Calculations on K2Na3Ag3Se4 (No. 8) with PBE+D3 (remark: doubtful: it includes the strain energy of another functional's geometry) yield an energy of mixing from KAg3Se2 and KNa3Se2 in the C2/m structure of -20.45 meV/atom.